Simulation summary

Q: What does hybrid DFT (HSE06) give for the (Mg_{Hf}–Sc_{Hf}) defect complex in polar orthorhombic hafnia [Pca21] (charge 0, spin 1/2, about C1 symmetry, nucleus: O with 3 Hf at 2.05 to 2.26 Å, 2.48 Å from the atom with the most spin) (remark: a lower, rearranged state exists; the electron may be partly the host's own)?
A: The oxygen-17 hyperfine interaction tensor eigenvalue closest to zero is -1.96 MHz, the principal component of A(¹⁷O) with the second-largest magnitude is -2.41 MHz, the largest-magnitude principal value of the ¹⁷O hyperfine tensor is -67.9 MHz and the core contribution to the ¹⁷O Fermi contact term is 18.6 MHz.

Q: What does hybrid DFT (HSE06) give for the (Hf_{Al}–Va_{Al}) defect complex in alpha-aluminum oxide [R-3c] (charge +2, spin 2, about C1 symmetry, nucleus: O with 4 Al at 1.89 to 2.04 Å, 5.11 Å from the atom with the most spin) (remark: the ground state is unsure)?
A: The oxygen-17 hyperfine interaction tensor eigenvalue closest to zero is 0.46 MHz, the principal component of A(¹⁷O) with the second-largest magnitude is 0.55 MHz, the largest-magnitude principal value of the ¹⁷O hyperfine tensor is -29.0 MHz and the core contribution to the ¹⁷O Fermi contact term is 8.22 MHz.